First-principles data

## Al4ZnMgO8 (space group F-43m)
rSCAN results
mixing enthalpy with respect to Fd-3m MgAl2O4 and Fd-3m ZnAl2O4: -1.368 meV/atom